formula & space group & case & functional & remark & result \\
\hline
tetragonal molybdenum ruthenium silicide MoRu$_{5}$Si$_{4}$ & P4/mmm, #123 & - & PBEsol & without LO-TO splitting & ω$_{max}$(Γ) 464 cm^-1 \\
tetragonal silver gallium aluminum selenide AgGa$_{4}$AlSe$_{8}$ & P$\bar{4}$2m, #111 & - & MACE-MPA-0+D3(BJ) (machine-learned potential) & - & lowest q = 0 optical phonon frequency ν$_{opt}$ (minus sign if imaginary) 39.97 cm^-1 \\
rhombohedral IGZO (InGaZnO$_{4}$) & R3m, #160 & - & r²SCAN & - & mean atomic volume 11.7 Å³/atom \\
trigonal H$_{2}$Ca$_{2}$O$_{3}$ & P$\bar{3}$m1, #164 & -1.6% uniaxial deformation along [11$\bar{2}$0] & GLLB-SC & doubtful & direction-averaged hole mass m$_{h}$ (harmonic mean) 2.149 m_e \\
YLu2Cu3 & P4/mmm & on the lattice of YLu2Au3 & r²SCAN & - & mean nearest-neighbour distance 3.035 Å; ⟨d$_{NN}$⟩ (Cu site, 14-fold coordination) 3.263 Å \\
inverse perovskite Sr$_{3}$SnO & - & -2% (001) biaxial strain & TPSS & - & total energy per atom referenced to zero strain 7.335 meV/atom; mean in-plane stress σ$_{∥}$ (positive = tensile) -2.220 GPa \\
cubic ordered PuSe$_{0.25}$S$_{0.75}$ & Pm$\bar{3}$m, #221 & +0.8% (001) biaxial strain & LDA & - & DOS within ~0.2 eV of E$_{F}$ 3.274 states/eV per atom; spin polarization around the Fermi energy 89.10 %; largest atomic spin magnetic moment 4.780 μB; total energy per atom referenced to zero strain 2.399 meV/atom; mean in-plane stress σ$_{∥}$ (positive = tensile) 2.089 GPa \\
orthorhombic Co$_{2}$PtPd intermetallic & Pmmm, #47 & in the Co$_{2}$PtCu lattice & PBEsol+SOC & - & DOS within ~0.2 eV of E$_{F}$ 1.026 states/eV per atom; largest atomic spin magnetic moment 1.730 μB; maximum on-site orbital magnetic moment (absolute value) 0.083 μB \\
tetragonal calcium nickel oxide CaNiO$_{2}$ & P4/mmm, #123 & - & LDA (VWN) & - & DOS within ~0.2 eV of E$_{F}$ 0.690 states/eV per atom; spin polarization around the Fermi energy -47.64 % \\
L10 VRh & - & under +2.25% shear between [110] and [001] & r2SCAN+SOC & - & DOS within ~0.2 eV of E$_{F}$ 1.041 states/eV per atom; average band velocity magnitude at E$_{F}$ 4.508 10⁵ m/s; total energy per atom referenced to zero strain 2.754 meV/atom; shearing stress 2.844 GPa \\
InGa3As3Sb & R3m & - & r2SCAN-L & doubtful: it includes the strain energy of another functional's geometry & E$_{form}$ -0.28 eV/atom \\
trigonal silver indium gallium oxide Ag$_{2}$InGaO$_{4}$ & P$\bar{3}$m1, #164 & - & SevenNet-0 (machine-learned potential) & - & G$_{H}$ 28.32 GPa; E$_{Hill}$ 78.63 GPa; c$_{11}$ 157.5 GPa; c$_{12}$ 82.89 GPa; c$_{13}$ 75.04 GPa; c$_{33}$ 314.3 GPa \\